Calculated properties

[r²SCAN+rVV10] Pd4Cu5 in I4/mmm, (110) surface, 5.7 Å film: workfunction = 4.76 eV
[vdW-DF3-opt1] (1 0 0) CuIr2Nb surface in I4/mmm, 5.9 Å film: workfunction = 4.94 eV